Calculated properties

Zr6RuIn2 (space group P-62m) / OFR2 / volume: 21.5 Å^3/atom
Ag8CuSn3 (space group P3m1) / r2SCAN meta-GGA / volume: 19.5 Å^3/atom